* rhombohedral Na₃LiTa₄O₁₂ (R32): r²SCAN excess enthalpy over a mechanical mixture of R3̄c LiTaO₃ and R3̄c NaTaO₃ 13.08 meV atom⁻¹